According to r2SCAN meta-GGA, an excess electron self-trapped as a small polaron in Sr2InTaO6 (C2/m) has a stabilisation energy of the self-trapped state of 0.34 eV, a level position below the CBM of 1.38 eV and an energy cost of the lattice distortion of 1.04 eV.